Computed values

crystal & symmetry & system & method & remark & result \\
\hline
zinc-blende ZnS & F-43m, no. 216 & -2.4% uniaxial strain along [111], other dimensions held & DFT (PBEsol) & - & energy difference ΔE with respect to the unstrained lattice 5.704 meV/atom; uniaxial normal stress (compression negative) -3.579 GPa \\
2H-silicon & - & +1.6% uniaxial strain along [11-20] & rSCAN & - & energy difference ΔE with respect to the unstrained lattice 2.848 meV/atom; uniaxial normal stress (compression negative) 2.826 GPa \\
gold (Au) & Fm-3m, no. 225 & +3% biaxial strain in the (110) plane, other dimensions held & BLYP & doubtful & energy difference ΔE with respect to the unstrained lattice 22.97 meV/atom \\
rock-salt lead selenide & Fm-3m, no. 225 & -0.8% biaxial strain in the (001) plane & DFT (LDA) & - & energy difference ΔE with respect to the unstrained lattice 1.685 meV/atom; average in-plane stress (tensile positive) -1.295 GPa \\
K2Te & Fm-3m & -1% uniaxial strain along [001] & PET-OMat-S+D3(BJ) (machine-learned potential) & - & energy difference ΔE with respect to the unstrained lattice 0.263 meV/atom; uniaxial normal stress (compression negative) -0.196 GPa \\
B1 strontium oxide & - & -3% biaxial strain in the (001) plane & PET-OMat-S (machine-learned potential) & - & energy difference ΔE with respect to the unstrained lattice 20.18 meV/atom; average in-plane stress (tensile positive) -6.612 GPa \\
beta-silicon carbide & - & +3% biaxial strain in the (110) plane, other dimensions held & SevenNet-l3i5 (machine-learned potential) & - & energy difference ΔE with respect to the unstrained lattice 27.95 meV/atom; average in-plane stress (tensile positive) 13.60 GPa \\
AlBAs₂ & R3m, no. 160 & +1.6% biaxial strain in the (0001) plane, other dimensions held & PBEsol+D3(BJ) & - & energy difference ΔE with respect to the unstrained lattice 5.461 meV/atom; average in-plane stress (tensile positive) 3.147 GPa \\
half-Heusler HfNiSn & F-43m & +2.4% biaxial strain in the (001) plane & DFT (PBEsol) & - & energy difference ΔE with respect to the unstrained lattice 18.24 meV/atom; average in-plane stress (tensile positive) 6.439 GPa \\
ordered Si₀.₅Sn₀.₅ & P6₃mc, no. 186 & +0.75% biaxial strain in the (0001) plane & AM05 & - & energy difference ΔE with respect to the unstrained lattice 1.075 meV/atom; average in-plane stress (tensile positive) 0.973 GPa \\
potassium tantalate (KTaO₃) & Pm-3m, no. 221 & -2.4% biaxial strain in the (001) plane & DFT (PBE) & - & energy difference ΔE with respect to the unstrained lattice 24.48 meV/atom; average in-plane stress (tensile positive) -12.86 GPa \\
cubic boron nitride & - & -1% uniaxial strain along [110] & DFT (r2SCAN) & - & energy difference ΔE with respect to the unstrained lattice 1.851 meV/atom; uniaxial normal stress (compression negative) -9.564 GPa \\
AlBNP & P3m1, no. 156 & +1.6% biaxial strain in the (0001) plane & DFT (PBE) & - & energy difference ΔE with respect to the unstrained lattice 7.388 meV/atom; average in-plane stress (tensile positive) 6.286 GPa \\
lithium indium oxide (LiInO₂) & I4₁/amd, no. 141 & +2% biaxial strain in the (001) plane & DFT (PBEsol) & - & energy difference ΔE with respect to the unstrained lattice 5.515 meV/atom; average in-plane stress (tensile positive) 4.098 GPa \\
body-centered cubic rubidium & - & +0.8% biaxial strain in the (001) plane & DFT (LDA) & doubtful: the k-mesh, or the interpolation on it, may be too coarse & energy difference ΔE with respect to the unstrained lattice -0.295 meV/atom; average in-plane stress (tensile positive) -0.034 GPa \\
Li3Sb & Fm-3m & +1% uniaxial strain along [111], other dimensions held & DFT (r2SCAN) & - & energy difference ΔE with respect to the unstrained lattice 0.421 meV/atom; uniaxial normal stress (compression negative) 0.998 GPa \\
rubidium azide (RbN₃) & P4/mmm, no. 123 & +3% biaxial strain in the (100) plane, other dimensions held & PET-MAD-S 1.6 (machine-learned potential) & - & energy difference ΔE with respect to the unstrained lattice 6.444 meV/atom; average in-plane stress (tensile positive) 1.609 GPa \\
cesium auride (CsAu) & Pm-3m, no. 221 & +1% biaxial strain in the (001) plane & PET-OMat-S (machine-learned potential) & - & energy difference ΔE with respect to the unstrained lattice 0.575 meV/atom; average in-plane stress (tensile positive) 0.219 GPa \\
beta-cristobalite silica & I-42d, no. 122 & +2% biaxial strain in the (001) plane & non-SCC DFTB (tight binding) & - & energy difference ΔE with respect to the unstrained lattice 1.399 meV/atom; average in-plane stress (tensile positive) 0.799 GPa \\
InGaAlP₃ & P3m1, no. 156 & +0.8% uniaxial strain along [0001] & PET-OMAD-S+D3(BJ) (machine-learned potential) & - & energy difference ΔE with respect to the unstrained lattice 0.580 meV/atom; uniaxial normal stress (compression negative) 1.066 GPa \\
Cu2O & Pn-3m & +1.5% biaxial strain in the (001) plane & DFT (LDA) & - & energy difference ΔE with respect to the unstrained lattice 0.739 meV/atom; average in-plane stress (tensile positive) 0.655 GPa \\
zinc-blende ZnO & - & -4.5% uniaxial strain along [111], other dimensions held & revPBE & - & energy difference ΔE with respect to the unstrained lattice 17.04 meV/atom; uniaxial normal stress (compression negative) -9.285 GPa \\
hcp Zn & P63/mmc & +2.4% biaxial strain in the (0001) plane & DFT (r2SCAN) & - & energy difference ΔE with respect to the unstrained lattice 7.956 meV/atom; average in-plane stress (tensile positive) 2.909 GPa \\
ordered In₀.₅Ga₀.₅N & P3m1, no. 156 & -3% biaxial strain in the (0001) plane, other dimensions held & PET-MAD-S 1.6+D3(BJ) (machine-learned potential) & - & energy difference ΔE with respect to the unstrained lattice 30.31 meV/atom; average in-plane stress (tensile positive) -13.01 GPa \\